## cubic Ti6PtZn [Pm-3, #200], temperature: 300
Boltzmann equation in PBEsol results
remark: without scattering by electrons; metallic, and in good metals electrons carry most of the heat; the lattice part leaves out scattering by electrons, so may be too high
mean κ_L at room temperature (BTE, PBEsol): 10.70 W/m-K
lattice thermal conductivity along the least conductive direction at room temperature (BTE, PBEsol): 10.70 W/m-K
max/min anisotropy ratio of κ_lat at room temperature from Boltzmann transport calculations using the PBEsol functional: 1.00

## V2GaN MAX phase, temperature: 300
Boltzmann equation in PBEsol results
remark: without scattering by electrons; metallic, and in good metals electrons carry most of the heat; the lattice part leaves out scattering by electrons, so may be too high
mean κ_L at room temperature (BTE, PBEsol): 15.96 W/m-K
lattice thermal conductivity along the least conductive direction at room temperature (BTE, PBEsol): 10.29 W/m-K
max/min anisotropy ratio of κ_lat at room temperature from Boltzmann transport calculations using the PBEsol functional: 1.83